Formula	Case	Functional	Remark	net growth per cycle (GPC) of Ni at 400 °C [atoms/nm²]	net growth per cycle (GPC) of Si at 400 °C [atoms/nm²]
thermal ALD of NiSi on Ni/Si-terminated NiSi(010) (axes b < a < c) from Ni(iPr-amd)2, then SiCl4, then H2	doses: 10 Pa for 2 s then 100 Pa for 10 s then 100 Pa for 10 s, with 5 s purges, iPr-amd: N,N'-diisopropylacetamidinate	a mean-field microkinetic model on RPBE//rev-vdW-DF2 (worse than guessing on published processes)	this model missed its lab check; may include a sideways shift of the top layer, which this method favours; growth from the precursor alone may be false; the precursor already loosens a ligand as it lands; the model has no sink for the precursor's carbon, so any that stays limits growth; saturation is unsure, as dense layers rebuild the surface; no growth of NiSi; that may be false, as this functional puts deposition too far uphill	0.00	0.00